According to r²SCAN, a neutral O monovacancy (V<sub>O</sub>) in Bi<sub>2</sub>O<sub>11</sub>Ti<sub>4</sub> (C2/c) (8f site at (0.18, 0.26, 0.72), O-rich conditions) has an unrelaxed defect formation energy of 4.27 eV and a change in net magnetic moment of 0.0 Bohr magnetons.

According to r²SCAN, a neutral P monovacancy (V<sub>P</sub>) in AsBePSn (I2<sub>1</sub>2<sub>1</sub>2<sub>1</sub>) (in the phosphorus-rich limit) has an unrelaxed defect formation energy of 3.14 eV and a change in net magnetic moment of 1 Bohr magnetons.

According to r2SCAN+rVV10, the GeInTe<sub>3</sub>(10-17) surface (R-3) (Te termination above Te (out of GeTe), Ge (out of GeTe), In, Te and Te) has an average surface stress (f<sub>xx</sub> + f<sub>yy</sub>)/2 (positive in tension) of 0.3 N/m.

According to r²SCAN, the (100) surface of Sr2P4O12·6H2O (P-1) (ending in Sr over O, from the bulk band edges) has an ionisation energy of 7.10 eV.